Computed values

compound	symmetry	theory	remark	ΔH_f [eV atom⁻¹]
Ge₂Si₃C₃Sn₂	R3m	DFT (LDA)	doubtful: it includes the strain energy of another functional's geometry	0.50
TiSiO4	P-3m1	DFT-r2SCAN	-	-3.06